rock-salt muriate of potash was studied in GW (G0W0 from r2SCAN), where its calculated energy gap equals 8.60 eV. Experimentally, it has a band gap of 8.2 eV.
Within r²SCAN, the Nb-Au compound NbAu (Cmme) is found to have a hyperbolic window width of 0.00 eV and an average interband contribution to Im(ε) in the 800–2500 nm range of 36.